DFT results

According to RPBE on r²SCAN geometries, cobalt diffusion via vacancies in TiSi (titanium silicide) [Pnma] (substituting for Ti, with an Ti vacancy partner, cell setting b < c < a) has a m_Co at the TS of 0 μB.

At the PBEsol on r²SCAN geometries level, Co migration by the vacancy mechanism in Mo3Si [Pm-3n] (on Mo's site, paired with a vacancy of Mo) shows a magnetic moment of Co in the lowest-energy state of 0 μB.

At the RPBE on rescaled PBEsol geometries level, the Co impurity on the (100) surface of Cu [Fm$\bar{3}$m] (substitutional Co on a mid-terrace top-layer Cu site of unreconstructed vicinal (9 $\bar{1}$ 1), 11.4 Å wide terraces, one Co every 7.6 Å along the [011] step direction) shows a magnetic moment on the Co atom of 1.8 μB.

At the RPBE on r²SCAN geometries level, cobalt diffusion via vacancies in HfC (hafnium carbide) [Fm$\bar{3}$m] (replacing hafnium, with a hafnium-site vacancy as its partner) shows a m_Co at the TS of 0.89 μB.